Within ωB97M-V/C-PCM//B3LYP-D4, the Ge-Ge bond oxidation by aqueous H$_2$SO$_5$ in wet etching of germanium (modeled as a GeH(OH)$_2$-GeH$_3$ cluster) (microsolvated by 3 additional waters, 1 M etchant with its components preassociated, oxidation via a stepwise route) (remark: this method missed its lab check; the change with temperature is unreliable; B3LYP-D4 and ωB97M-V disagree, so the saddle may be misplaced; probably too high, as this functional overestimates saddles with a long O-O bond; ωB97M-V's barriers for Ge and SiGe are far above those from measured etch rates) is found to have a log10 of the Eyring rate per bond in s⁻¹ (80 °C, 1 mol/L of preassociated etchant) of -5.1 and a log10 of the Eyring rate per bond in s⁻¹ (130 °C, 1 mol/L of preassociated etchant) of -4.1. Within HISS, a vacancy–Ga defect pair (V$_{\mathrm{Ge}}$–Ga$_{\mathrm{Si}}$) in zincblende Si$_{0.5}$Ge$_{0.5}$ (ordered compound, not a random alloy, M$_{tot}$(q = 0) = 1 μB, M$_{tot}$(q = -1) = 2 μB) (remark: the same atoms are lower as another defect; the spin is unsure; this method missed its lab check) is found to have a transition level above valence band (0/-1) of 0.56 eV and a transition level below conduction band (0/-1) of 0.79 eV. An O atom (bonded to 2 In and 1 Ga; 3.21 Å from the defect) at an O vacancy holding one H (charge -1; as H on metal; the missing O was bonded to 1 In and 2 Ga; nearest metals Ga at 1.7 Å, Ga at 1.9 Å, In at 1.9 Å, In at 3.2 Å and In at 3.3 Å) in amorphous ternary oxide containing indium and gallium in a mole ratio of 2 to 1 was studied in r²SCAN (remark: such values missed their lab check; a learned potential made the glass; it may ionize in a larger cell; metals trap two of the electrons, and in HSE06 such forms are almost never as stable as charge +1), where its quadrupole coupling C_Q of ¹⁷O equals 4.85 MHz and its field-gradient asymmetry η equals 0.50. Within r2SCAN ΔSCF on r2SCAN+rVV10 geometries, an Al atom (in C2H6Al; bonded to 2 C, and to 2 O of the surface) of the adsorbed product of the step O-H* + AlMe3 → O-AlMe2* + CH4 on HfO$_2$(-111) (monoclinic, hydroxylated, 2.3 terminal OH + 2.3 bridging OH + 2.3 H$_2$O per nm²) (areal coverage of 0.76 per square nanometer) (remark: not checked against measurements; the product may have lower forms) is found to have a core-level Al 2p3/2 binding-energy shift (relative to Al bonded to 3 C in gaseous AlMe3) of -1.50 eV, an initial-state part of the Al 2p3/2 shift (relative to Al bonded to 3 C in gaseous AlMe3) of -0.38 eV and a final-state (screening) part of the Al 2p3/2 shift (relative to Al bonded to 3 C in gaseous AlMe3) of -1.12 eV. Within G0W0@ωB97X-D3(BJ)//ωB97X-D3(BJ), gaseous CH2(SiMe3)2 (name: bis(trimethylsilyl)methane) is found to have a binding energy of occupied level 1 (counted from the highest, with levels of like energy grouped) of 10.0 eV, a binding energy of occupied level 2 (counted from the highest, with levels of like energy grouped) of 10.4 eV, a binding energy of occupied level 3 (counted from the highest, with levels of like energy grouped) of 10.7 eV, a binding energy of occupied level 4 (counted from the highest, with levels of like energy grouped) of 10.9 eV, a binding energy of occupied level 5 (counted from the highest, with levels of like energy grouped) of 11.7 eV and a binding energy of occupied level 6 (counted from the highest, with levels of like energy grouped) of 13.4 eV. Within r2SCAN+rVV10, the band of the symmetric C-H stretch of CH3 bonded to N (2 modes per cell) at the reacting site after the step SiMe3(NMe2) → SiMe3* + NMe2* on clean (100) surface of copper (1.0 nm² supercell) (remark: not checked against measurements; the product may have lower forms) is found to have an infrared intensity (per cell, field normal to the surface) of 1.3 km/mol. The complex formed by substitutional vanadium on the Si site and substitutional As on the Si site in 4H-SiC (P6$_3$mc, no. 186) (4H polytype, charge 0, spin 1, on the hexagonal site of Si and the quasi-cubic site of Si, about Cs symmetry, nucleus: V with 4 C at 2.01 to 2.07 Å, part of the defect and with the most spin) was studied in DD-PBE0 on HSE06 geometries (remark: not checked against measurements), where its quadrupole coupling eQVzz/h of ⁵¹V equals -0.56 MHz. antipolar orthorhombic (Pbca) Hf0.5Zr0.5O2 with Y on 12.5% of the cation sites and compensating vacancies on 3.12% of the O sites (clamped to the polar phase's (111) plane at 0% biaxial strain, in its own lowest orientation, one quasi-random Hf14Zr14Y4O62 cell) was studied in PBEsol (remark: not checked against measurements), where its shortest edge of the pseudocubic cell equals 5.058 Å, its middle edge of the pseudocubic cell equals 5.124 Å and its longest edge of the pseudocubic cell equals 5.228 Å.